DFT results

Task: estimate the a collision-limit estimate on ωB97M(2)//PBE0-D3(BJ) result for the gas-phase reaction MnH(CO)5 → MnH(CO)4 + CO (remark: not checked against measurements).
Answer: log10 of an upper bound on the high-pressure rate constant in s⁻¹ (200 °C) -4.8, log10 of an upper bound on the high-pressure rate constant in s⁻¹ (300 °C) -0.7 and log10 of an upper bound on the high-pressure rate constant in s⁻¹ (400 °C) 2.2

Q: What does DD-r2SCAN give for an oxygen-site vacancy complexed with tin at the silicon position in alpha-quartz SiO2 (P3_221, No. 154) (net spin 1 μB at charge +1 and 0 μB at charge 0) (remark: one charge is never the lowest (negative U); one vibration describes it poorly; such barriers missed their lab check, and real ones can be far lower)?
A: The classical capture barrier from the configuration-coordinate curves (hole capture at charge 0) is 0.46 eV and the Marcus capture barrier (hole capture at charge 0) is 0.10 eV.

Q: What does B2GP-PLYP-D3(BJ)//ωB97X-D3(BJ) give for the reaction InCl3(PH3)(g) + e⁻ → InCl2(PH3)(g) + Cl⁻(g) (remark: not checked against measurements)?
A: The thermochemical threshold energy at 0 K is 0.38 eV.

Q: What does r2SCAN give for the (122) twin boundary in the monoclinic phase of HfO2?
A: The radius of the largest interstitial hole, to the nearest nucleus is 2.11 Å.

Task: estimate the r2SCAN result for an In atom (bonded to 6 O; 3.33 Å from the defect) at interstitial H (charge +1; as a hydroxyl; nearest metals In at 2.6 Å, In at 2.6 Å, In at 2.8 Å, Ga at 3.3 Å and In at 3.3 Å) in amorphous form of InGaZnO4 (remark: such values missed their lab check, which had only other elements; a learned potential made the glass).
Answer: quadrupole coupling C_Q of ¹¹⁵In -206 MHz and field-gradient asymmetry η 0.65

Q: What does r2SCAN+rVV10 give for WF6 adsorbed on 4H-SiC(0001), with one H on each top Si atom (coverage 1.02 per nm², intact)?
A: The shortest nonbonded distance from adsorbate W to surface H is 3.70 Å and the largest change in W-F bond length on adsorption is 0.001 Å.

Q: What does transition-state theory on rev-vdW-DF2//r2SCAN+rVV10 give for the reaction O-H* + HfCl4 → O-HfCl3* + HCl at a full inhibitor layer of acetylacetone (enol) (bound by Hacac + OH* → C5H7O2* + H2O; 3.1 per nm²), less one molecule per cell, on amorphous Ta2O5 with 4.7 OH per nm² (1.27 nm² cell, gas at 10 Pa) (remark: not checked against measurements; from a constrained structure, not a true saddle; one patch of a glass that a learned potential made; the slab has a lower form; with estimated vibrations)?
A: The Arrhenius activation energy of the reaction from the adsorbed state (250 °C) is 0.71 eV, the log10 of the rate constant of the reaction from the adsorbed state in s⁻¹ (250 °C) is 6.2, the log10 of the reverse rate constant in s⁻¹ (250 °C) is 11.6 and the log10 of the reaction probability per collision (250 °C) is 0.0.

Q: What does rev-vdW-DF2 give for an ordered monolayer of the alkyne C6H10 (R-C≡CH → RCC* + ½ H2, R = butyl) on unmodified cobalt (0001) (remark: not checked against measurements; a small difference, which magnifies errors)?
A: The reaction energy per added molecule (on going from 3.81 to 4.76 per nm², negative if favourable) is -2.5 eV and the reaction energy per added molecule (on going from 4.76 to 5.44 per nm², negative if favourable) is -1.1 eV.